Formula	System	Theory	Remark	Result
the aqueous cleavage of the Si-O bond of Si(OH)3-OSi(OSiH3)3 (a cluster model of SiO2) by HF	3 further explicit waters, etchant at 1 mol/L, associative path	LC-ωPBE-D3(BJ)/SMD//B3LYP-D4	this method missed its lab check	Gibbs free energy of activation ΔG‡ at 25 °C for the greatest climb from the reactants or any previously reached minimum 63.4 kJ mol⁻¹; log10 of the Eyring rate constant per bond (s⁻¹) at 25 °C and 1 M etchant 1.7
free-standing brookite TiO2 nanosheet with (210) faces and 5 cation layers	indices based on a 9.2 × 5.4 × 5.1 Å unit cell, bare surfaces	one-shot HSE06 on r²SCAN+rVV10 orbitals and geometries	not checked against measurements; these methods wrongly put other TiO2 phases below rutile	total energy referenced to the bulk rutile structure (space group P42/mnm) 135.1 meV per cation; bulk energy of the corresponding polymorph with respect to rutile (P42/mnm) -42.7 meV per cation